Cs4Mg3Cl10 (I4/mmm) was studied in r2SCAN+rVV10, where its mean Bader effective charge QB of Cs equals 0.86 e, its mean Bader effective charge QB of Mg equals 1.75 e and its mean Bader effective charge QB of Cl equals -0.87 e. Within r²SCAN, CoRh4Al5 (P4/mmm) is found to have a computed electronic band gap of 0.00 eV.